Crystal, System, Method, Remark, Result
the gas-phase reaction Ru(C2H5)Cp(CO)2 + Si(NH2)(OSiH3)3 → Ru(NHSi(OSiH3)3)Cp(CO)2 + C2H6, second reactant: a molecular model of an amino group on oxide; surface modeled: silicon oxynitride, PW6B95-D3(BJ)//ωB97X-D3(BJ), not checked against measurements, enthalpy of the singlet transition state for step 1 of 3 relative to the separated reactants at 298 K 196.6 kJ/mol
gas-phase insertion reaction of GeH2 with WO2Cl2 giving WO2(GeH2Cl)Cl, -, r2SCAN-D4//ωB97X-D3(BJ), the same calculation in ωB97M-V missed its lab check on activation energies, enthalpy of the singlet transition state for step 2 of 2 relative to the separated reactants at 298 K -133.9 kJ/mol
homogeneous gas-phase protolytic reaction between RhF6 and HCOOH producing Rh(HCOO)F5 and HF, -, r2SCAN-D4//ωB97X-D3(BJ), the same calculation in ωB97M-V missed its lab check on activation energies, "enthalpy of TS 3 of 3 at 298 K relative to the separated reactants, quartet surface 67.4 kJ/mol"